Formula, Space group, System, Method, Remark, Result
Pd3Au5, "P4mm, tetragonal", -, PBE, -, DOS near EF (about ±0.2 eV) 0.581 states/eV per atom
HfTaN, "Pmn2_1, orthorhombic", "ordering with Pmn21 symmetry, 42% of pairs unlike", MACE-MPA-0 (machine-learned potential), -, formation energy per atom -1.11 eV atom⁻¹
Ni2PI, "P3m1, trigonal", -, MACE-MPA-0 (machine-learned potential), doubtful: it relaxed to a cell whose proportions differ from the given one's by over 8%, lowest ω_opt(Γ) (< 0 if imaginary) 68.98 cm-1
Ga4AlP5, "I-4m2, tetragonal", -, PBE, -, formation energy per atom -0.46 eV atom⁻¹
Hf4WC5, "R-3m, rhombohedral", "uniaxially strained by +2.4% along [0001], zero transverse strain", PBE, -, calculated energy band gap 0.00 eV
NaLaSn2O6, "P4/mmm, tetragonal", -, PBE, -, calculated minimum direct energy gap 1.903 eV
SnSi5C6, Pm, +1.5% biaxial strain in the (001) plane, PBEsol, -, lattice parameter along the a axis 5.565 Å; b-axis lattice constant 3.209 Å; c 7.721 Å; D_calc 3.988 g cm⁻³; average nearest-neighbor distance 1.906 Å; shortest C–X distance (X in the first shell) 1.850 Å
NiAs-type MoN, "P6_3/mmc, hexagonal", +2% [1-100] uniaxial strain, PBEsol, -, DOS near EF (about ±0.2 eV) 0.463 states/eV per atom; average Fermi velocity 6.955 10⁵ m/s